* Ga5Al3N4P4 (space group Pm), As_P center (site 2 of 4), sublattice concentration 1/8: LDA theoretical gap between filled and empty levels 0.000 eV
* thortveitite-type In2Si2O7, B_Si center, sublattice concentration 1/8: PBEsol+U+SOC theoretical gap between filled and empty levels 0.346 eV
* Cd2HgZnTe4 (space group Amm2), Bi_Te center (next to 2 Cd and 2 Hg), sublattice concentration 1/16: TM theoretical gap between filled and empty levels 0.000 eV
* GeS2 (space group P4_2/nmc), W_Ge center, sublattice concentration 1/8: vdW-DF-cx theoretical gap between filled and empty levels 0.000 eV
* M'-YTaO4 (space group P2/c), Mo_Ta center, sublattice concentration 1/4: DD-RSH-CAM theoretical gap between filled and empty levels 3.617 eV, net spin moment of the cell 1 μB
* CaCuPtO4 (space group Imma), V_Cu^0 center, 28 atoms/cell: HSE06 theoretical gap between filled and empty levels 0.895 eV, net spin moment of the cell 1 μB, largest spin moment on one atom 0.742 μB
* Pb3Sn3S2Se4 (space group P-3m1), Bi_Sn center (site 1 of 2), sublattice concentration 1/12: MS0 theoretical gap between filled and empty levels 0.000 eV
* Na2NiPbO4 (space group P2/m), F_O center (next to 3 Na, 2 Ni and 1 Pb), 6.25% F-doped: PBEsol theoretical gap between filled and empty levels 0.000 eV
* ordered Cd0.25Hg0.75Te (space group Pmn2_1), Ag_Hg center (site 2 of 2), sublattice concentration 1/12: PBEsol theoretical gap between filled and empty levels 0.000 eV
* Ge3Si3C8 (space group R3m): GFN1-xTB (tight binding) theoretical gap between filled and empty levels 0.112 eV
* BaSrNCl (space group R3m), neutral Sr vacancy, 28-atom cell: DD-r2SCANH theoretical gap between filled and empty levels 1.354 eV, net spin moment of the cell 2 μB, largest spin moment on one atom 0.671 μB
* Ta2O5 (space group Pmmn), As_O center (site 1 of 3), 10% As-doped: HSE06 (remark: doubtful: the moment doesn't fit the electron count, so bands are partly filled on this k-mesh) theoretical gap between filled and empty levels 0.000 eV, net spin moment of the cell 0.500 μB, largest spin moment on one atom 0.240 μB
* BaLa2MnS5 (space group I4/mcm), Eu_La center, sublattice concentration 1/8: PBEsol (remark: not the ground state) theoretical gap between filled and empty levels 0.000 eV
* Ga4AlSb5 (space group Cm): PBEsol theoretical gap between filled and empty levels 0.139 eV, theoretical widest gap near the Fermi level 0.216 eV; vs measured: Al0.2Ga0.8Sb (alloy, F-43m): band gap = 0.94 eV (300 K, cast ingot, p-type 8.6e17 to 2.8e18 cm-3, optical)
* Ba3V2O8 (space group R-3m), Er substituting for V, 1 in 8: r2SCAN theoretical gap between filled and empty levels 0.449 eV
* ordered ZrBr0.5Cl2.5 (space group Amm2), S_Br center, sublattice concentration 1/4: HSE06+D3(BJ) (remark: doubtful: a missing or small moment may come from starting with too little spin, or none) theoretical gap between filled and empty levels 0.000 eV
* ordered Cs0.6Li0.4Br (space group Cm), Se_Br center (3-fold site), sublattice concentration 1/15: LC-ωPBE theoretical gap between filled and empty levels 7.272 eV, net spin moment of the cell 1 μB, largest spin moment on one atom 0.595 μB
* K4Na2AsBi (space group P-6m2): LDA theoretical gap between filled and empty levels 0.000 eV
* ζ-Nb2O5, Al_Nb center, sublattice concentration 1/8: PBEsol theoretical gap between filled and empty levels 0.058 eV
* monoclinic Gd2SiO5, Sm_Gd center (9-fold site), sublattice concentration 1/8: HSE06 theoretical gap between filled and empty levels 4.130 eV, net spin moment of the cell 54 μB, largest spin moment on one atom 6.886 μB
* AlB2N3 (space group Pm), N_i^0 center, 48 atoms/cell: HSE06 theoretical gap between filled and empty levels 2.558 eV, net spin moment of the cell 1 μB, largest spin moment on one atom 0.416 μB
* In3GaAs3Sb (space group Pmm2), neutral In vacancy (next to 3 As and 1 Sb), 32-atom cell: PBEsol theoretical gap between filled and empty levels 0.000 eV
* β-ZnP2, Zn-site B (site 1 of 2), sublattice concentration 1/8: PBEsol theoretical gap between filled and empty levels 0.000 eV
* ordered Ge0.9375Si0.0625 (space group Fmm2): PBEsol theoretical gap between filled and empty levels 0.105 eV